Calculated properties

Formula	System	Functional	Remark	Hf 4f7/2 BE shift from the substrate signal [eV]	Initial-state contribution to the Hf 4f7/2 core-level shift relative to the substrate peak [eV]	Final-state contribution to the Hf 4f7/2 core-level shift relative to the substrate peak [eV]
OH-terminated m-HfO2(-111) (terminal OH: 2.3 nm⁻², bridging OH: 2.3 nm⁻²)	surface Hf atom (bonded to 6 O, and to N of the adsorbate; 1.7 Å below the adsorbate-free surface's top heavy atom; one of 2 alike) beside intact adsorbed Hf(NEtMe)4, at a coverage of 0.76/nm²	r2SCAN ΔSCF on r2SCAN+rVV10 geometries	its lab check passed, but had no case like this; less sure for a transition metal in a compound	-0.05	-0.01	-0.04